Compound  Space group  Case  Method  Remark  Result
an adlayer of atomic Rh on Rh(211)  -  1.07 nm² cell  rev-vdW-DF2  not checked against measurements; lies above a mixture of thinner and denser layers in rev-vdW-DF2  mean formation energy per adsorbate (3.7 per nm², against Rh(s)) 0.12 eV; mean formation energy per adsorbate (7.5 per nm², against Rh(s)) 0.08 eV; mean formation energy per adsorbate (9.4 per nm², against Rh(s)) 0.06 eV; mean formation energy per adsorbate (13.1 per nm², against Rh(s)) 0.05 eV; mean formation energy per adsorbate (15.0 per nm², against Rh(s)) 0.04 eV
germanium (Ge)  -  interstitial titanium (Tiᵢ), in its lowest form at each charge  HSE06  -  relaxation volume (charge +2, Fermi level at the valence band top) 16.5 Å³; relaxation volume (charge +2, Fermi level at the conduction band bottom) 32.7 Å³; slope of the formation energy with tensile biaxial strain in the (001) plane (charge +2, Fermi level at the valence band top) -97 meV/%; slope of the formation energy with tensile strain under uniaxial stress along [110] (charge +2, Fermi level at the valence band top, minimum over orientations) -49 meV/%; slope of the formation energy with tensile strain under uniaxial stress along [110] (charge +2, Fermi level at the valence band top, maximum over orientations) -45 meV/%
TiSi2  Fddd  stoichiometric crystal, with a the shortest axis and c the longest  RPBE + transition-state theory with r2SCAN vibrations  the same calculation in r2SCAN missed its lab check on diffusion in compounds; leaves out a mechanism that could be faster; a lower path may exist  Arrhenius activation energy at 300 °C of the net-transport (not tracer) diffusivity of whole formula units (along a) 4.72 eV; log10 of the net-transport (not tracer) diffusivity of whole formula units in cm²/s at 100 °C (along a) -62.5; log10 of the net-transport (not tracer) diffusivity of whole formula units in cm²/s at 300 °C (along a) -40.4; log10 of the net-transport (not tracer) diffusivity of whole formula units in cm²/s at 400 °C (along a) -34.2
alpha-quartz silica  P3₂21, #154  vanadium atom occupying a silicon lattice site, charge 0, spin 1/2, about C2 symmetry, nucleus: O with 2 Si at 1.61 Å, 3.99 Å from the atom with the most spin, mean of 2 alike  DD-PBE0 on HSE06 geometries  -  isotropic ¹⁷O hyperfine coupling a -0.23 MHz; axial ¹⁷O hyperfine coupling b (A∥ = a + 2b) -0.17 MHz; quadrupole coupling eQVzz/h of ¹⁷O -5.35 MHz; net spin on the atom (in its Voronoi cell) 0.000 electrons
SiCl adsorbed on Ni(111)  -  -  rev-vdW-DF2  -  net Bader charge on the adsorbate 0.50 e; work function change on adsorption (one adsorbate per 0.85 nm²) -0.06 eV; highest harmonic wavenumber of the adsorbate 603 cm-1
Pca2_1 HfO₂ (001) slab in vacuum (8 cation layers)  -  polar axis c, 1×2 cell, with 1 × (O²⁻ added on the positive face and O²⁻ taken off on the negative face) per 52 Å² cell  r2SCAN+rVV10  not checked against measurements  mean cation Bader charge in cation layer 7 (counted from the polarization's positive face) 2.66 e; mean cation Bader charge in cation layer 8 (counted from the polarization's positive face) 2.58 e
Ru₂Al₃  I4/mmm, #139  tungsten atom occupying an aluminum lattice site (WAl), the 2a Al site  RPBE  not checked against measurements  formation energy relative to that of W's most stable site (extreme Ru-rich limit, where a native defect costs no energy) 0.00 eV; formation energy relative to that of W's most stable site (extreme Al-rich limit, where a native defect costs no energy) 0.00 eV; formation energy relative to that of W's most stable site (chemical potentials midway between their two extremes) 0.00 eV
the reaction CF2C(O)O* → CFC(O)O* + F* on Ru(0001)  -  -  harmonic transition-state theory on rev-vdW-DF2  this method missed its lab check on barriers  log10 of the forward rate constant in s⁻¹ (200 °C) 8.5; log10 of the forward rate constant in s⁻¹ (300 °C) 9.3; log10 of the forward rate constant in s⁻¹ (400 °C) 9.8; log10 of the backward rate constant in s⁻¹ (300 °C, per site at unit coverages) 6.0
amorphous InZnO_x (In/Zn = 1/5)  -  O atom (bonded to 1 In and 3 Zn; 2.94 Å from the defect) (the lower in shift of 2 such) at an O vacancy (charge 0; the missing O was bonded to 1 In and 4 Zn; nearest metals Zn at 1.7 Å, Zn at 1.7 Å, In at 2.3 Å, Zn at 2.3 Å and Zn at 2.4 Å)  r2SCAN  not checked against measurements; a learned potential made the glass; it may ionize in a larger cell; with the core hole its sign may differ  initial-state O 1s binding-energy shift (relative to its element's mean in the defect-free film) -0.01 eV; initial-state O 1s binding-energy shift (relative to the same atom without the defect) -0.30 eV
clean W(110)  -  reaction MoCl5 → MoCl4* + Cl* at a full inhibitor layer of 1,2-ethanedithiol (bound by ethanedithiol → C2H4* + 2 S* + H2; 2.0 per nm²), 1.48 nm² cell  rev-vdW-DF2//r2SCAN+rVV10  not checked against measurements; the inhibitors move aside, over an unknown barrier  reaction energy (from the separated reactants to the adsorbed products) -2.49 eV
indium gallium zinc oxide (ZnInGaO₄)  R3m, #160  interstitial sodium (Naᵢ), with the pure elements as reservoirs  rev-vdW-DF2 with HSE06 band edges  a lower state may be missing; not checked against measurements  formation energy with Fermi level in mid gap -0.68 eV; most stable charge with Fermi level in mid gap 1 e
clean TiN(100) surface  -  bis(ethylcyclopentadienyl)ruthenium adsorbed on a full inhibitor layer of butanal (bound by butanal → C4H7O* + ½ H2; 5.6 per nm²), less one molecule per cell,, 1.78 nm² cell  transition-state theory on r2SCAN+rVV10  not checked against measurements; with estimated vibrations  Arrhenius activation energy of molecular desorption (250 °C) 0.57 eV; log10 of the prefactor of molecular desorption in s⁻¹ (250 °C) 18.2; log10 of the rate constant of molecular desorption in s⁻¹ (150 °C) 11.4; log10 of the rate constant of molecular desorption in s⁻¹ (250 °C) 12.7
gaseous Ir(HCOO)(CO)2  -  -  ωB97X-D3(BJ)  -  dipole moment 1.14 D
the aqueous equilibrium [Zr(OH)4(H2O)2] + C2H8O7P2 ⇌ [Zr(C2H5O7P2)(OH)(H2O)4] + H2O  -  ligand, in any protonation state: 1-hydroxyethane-1,1-diphosphonate  PBE0-D3(BJ)/SMD//B3LYP-D4 with 12 explicit outer waters  not checked against measurements, and ωB97M-V/SMD's mean absolute error on binding constants is 1.8 log units  log10 of the equilibrium constant at 25 °C 13.1
gas-phase reaction AlF3 → AlF2 + F  -  -  r2SCAN-D4//PBE0-D3(BJ)  not checked against measurements  reaction enthalpy at 298 K 629.1 kJ/mol
CH₃CCHCCH₂ adsorbed on Al-terminated theta-CuAl₂(001)  -  -  rev-vdW-DF2  this method missed its lab check  formation energy (against CH4(g) and H2(g)) 4.47 eV